Simulation summary

Task: estimate the optB88-vdW result for Ti$_2$CN (P3m1).
Answer: calculated VBM–CBM gap 0.0 eV

Q: What does HSE12+SOC give for KCuH2 (I-42d)?
A: The calculated VBM–CBM gap is 3.8 eV.

Task: estimate the PBEsol+DMFT result for SrZrPd2 (P4/mmm).
Answer: calculated VBM–CBM gap 0.0 eV

Q: What does PBE0-1/3 give for CaTiF$_6$ (calcium hexafluorotitanate) (Fm$\bar{3}$m)?
A: The calculated VBM–CBM gap is 8.9 eV.

Q: What does rSCAN give for AgLaCaSe$_3$ (P2$_1$/m) (cell parameters taken from CaLaAgTe$_3$)?
A: The calculated VBM–CBM gap is 1.6 eV.

Q: What does HISS give for Zn2SnSiAs4 (I-42m) (at 0.5 GPa)?
A: The calculated VBM–CBM gap is 1.1 eV.

Task: estimate the HISS+SOC result for W$_2$SrO$_6$ (C2/m).
Answer: calculated VBM–CBM gap 3.1 eV

Measurements on unstrained CuAlSe2 (chalcopyrite, I-42d) find a band gap of 2.65 eV (110 K).
Task: estimate the LDA result for chalcopyrite copper aluminium diselenide (+2.25% axial strain along [110] at fixed cross-section).
Answer: calculated VBM–CBM gap 0.9 eV

Measurements on SbSI (phase not stated) find a band gap of 1.8 eV (indirect, microrods).
Task: estimate the vdW-DF3-opt2 result for SbSI (antimony sulfide iodide) (C2/m).
Answer: calculated VBM–CBM gap 1.2 eV

Task: estimate the DD-r2SCANH+SOC result for barium hexafluorostannate (BaSnF6) (Fm-3m) (+0.8% biaxial strain in the (001) plane) (remark: doubtful: the k-points may have missed a band edge, or a crossing of bands).
Answer: calculated VBM–CBM gap 12.7 eV

Task: estimate the DD-RSH-CAM result for MgZnS2 (P3m1) (-1.2% biaxial strain in the (0001) plane).
Answer: calculated VBM–CBM gap 4.5 eV

As measured, unstrained BaS (rock salt, Fm-3m) has a band gap of 3.8 eV (indirect).
Q: What does evGW0@PBEsol give for BaS (barium sulphide) (R3m) (cell parameters taken from SrS)?
A: The calculated VBM–CBM gap is 3.2 eV.

Q: What does MGGAC give for Zn$_2$Hg$_2$MgTe$_5$ (R3m)?
A: The calculated VBM–CBM gap is 1.5 eV.

Q: What does r2SCAN0+SOC give for Na$_2$SrSiS$_3$Se (Cm)?
A: The calculated VBM–CBM gap is 5.0 eV.

Task: estimate the SG4 result for Au$_3$Pt (C2/m) (biaxially strained by +2.4% in the (001) plane).
Answer: calculated VBM–CBM gap 0.0 eV

Q: What does HSE give for Ta2MoWC3 (R3m)?
A: The calculated VBM–CBM gap is 0.0 eV.

Q: What does HSE12 give for V8Au (I4/mmm) (-2% biaxial strain in the (001) plane)?
A: The calculated VBM–CBM gap is 0.0 eV.

Q: What does B3LYP give for RuTiTe (F$\bar{4}$3m)?
A: The calculated VBM–CBM gap is 2.1 eV.

Task: estimate the GGA-PBEsol result for B$_3$As$_2$Bi (P3m1) (cell parameters taken from B$_3$As$_2$Sb) (remark: doubtful: the gap is so narrow that the bands may be crossed or inverted).
Answer: calculated VBM–CBM gap 0.1 eV

Task: estimate the HSE result for AlGaInP$_3$ (P6$_3$mc).
Answer: calculated VBM–CBM gap 1.8 eV

Q: What does MS0 give for MgCu (Cmcm)?
A: The calculated VBM–CBM gap is 0.0 eV.

Task: estimate the HISS result for AuPt$_6$As (Fm$\bar{3}$m).
Answer: calculated VBM–CBM gap 0.0 eV

Task: estimate the LDA result for CdAlGaSe3Te (P1) (-1.5% biaxial strain in the (100) plane).
Answer: calculated VBM–CBM gap 1.6 eV

Q: What does r²SCAN give for ZnMgAu$_2$As$_2$ (P$\bar{4}$m2) (remark: doubtful: it relaxed to a cell whose proportions differ from the given one's by over 8%)?
A: The calculated VBM–CBM gap is 0.0 eV.